ordered Pd₂In₀.₅Ga₀.₅Al₂ (space group #12), at 3 GPa; GGA-PBEsol; DOS near EF (about ±0.2 eV): 0.252 states/eV per atom
PdB (space group #63), lattice fixed to that of NiB; r2SCAN-L; DOS near EF (about ±0.2 eV): 0.217 states/eV per atom; mean carrier speed at the Fermi energy: 7.114 10⁵ m/s